First-principles data

A Zn atom (bonded to 4 O at 1.93 to 2.00 Å) in amorphous InGaZnO4 (cooled at 270 K/ps) (defect-free, quenched sample 8) was studied in HSE06 on r2SCAN geometries (remark: such values missed their lab check; a learned potential made the glass), where its ⁶⁷Zn quadrupole coupling C_Q (eQV_zz/h) equals 34.2 MHz.